Co1 Mn1 Ni1 Pt1 in No. 74 by DFT-PBE -> near-Fermi-level density of states (DOS, window half-width ≈ 0.4 eV) 1.128 states/eV per atom, spin polarisation near the Fermi level -4.77 %, largest local spin magnetic moment μ_spin 2.982 μ_B
MnCo4Ni3 in P-4m2, Fe substituting for Co (site 3 of 3), 25% Fe by DFT-PBEsol -> near-Fermi-level density of states (DOS, window half-width ≈ 0.4 eV) 1.212 states/eV per atom, spin polarisation near the Fermi level -17.02 %, total spin moment m_s of the cell 11.55 μ_B, largest local spin magnetic moment μ_spin 2.843 μ_B